Computed values

Niobium incorporated on the gallium sublattice in β-Ga2O3 (space group C2/m) (on the octahedral Ga site, q = +1, 1 unpaired e⁻, free-carrier scattering neglected, Nd = 1×10²⁰ cm⁻³, averaged over directions) was studied in HSE06 (partly with r²SCAN force constants) + T-matrix and Boltzmann transport (remark: the same calculation in r2SCAN missed its lab check on dopants that give free carriers; the defect's scattering is probably a little low; leaves out scattering by the defect's spin or reorientation), where its lattice thermal conductivity at 300 K (with only the defect's force-constant change) equals 15.3 W/(m K).
An interstitial chromium atom in 4H-SiC (4H polytype, charge +1, 1 unpaired electron(s), no free-carrier scattering, 1×10²⁰ defects/cm³) was studied in r²SCAN + T-matrix and Boltzmann transport (remark: this method missed its lab check on dopants that give free carriers; the defect's scattering is probably a little low; leaves out scattering by the defect's spin or reorientation), where its lattice thermal conductivity at 300 K (perpendicular to c) equals 237 W/(m K) and its lattice thermal conductivity at 300 K (along c) equals 200 W/(m K).
Within r²SCAN + T-matrix and Boltzmann transport, silicon incorporated on the oxygen sublattice in cubic In2O3 (q = +4, Si relaxed into a vacancy–Si_i-like complex, phonon–electron scattering omitted, n_def = 1 × 10^20 cm^-3) (remark: this method missed its lab check on dopants that give free carriers; the defect's scattering is probably a little low) is found to have a lattice thermal conductivity at 300 K (free paths limited by boundaries to 20 nm) of 2.59 W/(m K), a lattice thermal conductivity at 300 K (free paths limited by boundaries to 100 nm) of 3.35 W/(m K) and a lattice thermal conductivity at 300 K (free paths limited by boundaries to 1000 nm) of 4.72 W/(m K).
Within HSE06 (partly with r²SCAN force constants) + T-matrix and Boltzmann transport, palladium incorporated on the gallium sublattice in wurtzite GaN (charge state 0, 3 unpaired spins, defect concentration 1e20 cm⁻³, isotropic average) (remark: the same calculation in r2SCAN missed its lab check; leaves out scattering by the defect's spin or reorientation) is found to have a lattice thermal conductivity at 300 K (with only the defect's mass change) of 185 W/(m K) and a lattice thermal conductivity at 300 K (with only the defect's force-constant change) of 159 W/(m K).